Pt2RuTa (No. 123) by DFT (r2SCAN) -> ε2 at 3 eV excluding the intraband (Drude) term 28, ε2 at 5 eV excluding the intraband (Drude) term 12
Sn3Hf5 (No. 193) by DFT (r2SCAN) -> ε2 at 0.5 eV excluding the intraband (Drude) term 46, ε2 at 0.75 eV excluding the intraband (Drude) term 35, ε2 at 1 eV excluding the intraband (Drude) term 22, ε2 at 1.25 eV excluding the intraband (Drude) term 21, ε2 at 1.5 eV excluding the intraband (Drude) term 21, ε2 at 2 eV excluding the intraband (Drude) term 28
InPd4Ca2As3 (No. 115) by DFT (r2SCAN) -> ε2 at 3 eV excluding the intraband (Drude) term 6.4, ε2 at 5 eV excluding the intraband (Drude) term 6.3
Sr3LaMg8 (R3m) by DFT (r2SCAN) -> ε2 at 0.5 eV excluding the intraband (Drude) term 98, ε2 at 0.75 eV excluding the intraband (Drude) term 75, ε2 at 1 eV excluding the intraband (Drude) term 42, ε2 at 1.25 eV excluding the intraband (Drude) term 23, ε2 at 1.5 eV excluding the intraband (Drude) term 15, ε2 at 2 eV excluding the intraband (Drude) term 8.0